Simulation summary

compound, space group, system, method, shearing stress (τ) [GPa]
Sr3HfTi2O9, P4/mmm, +6.75% shear strain between [100] and [001], PBE, 6.496
Y4Bi3Sb, Pm-3m, +3% shear strain between [110] and [001], r2SCAN, 0.578